Computed values

NbTi3C2N2 [Pm, No. 6], neutral Nb-on-Ti antisite (site 2 of 4), 32-atom cell | HSE06 | density of states within about 0.4 eV of the Fermi level: 0.285 states/eV per atom
ZnAu2Pt [I-4m2, No. 119] | HSEsol | density of states within about 0.4 eV of the Fermi level: 0.212 states/eV per atom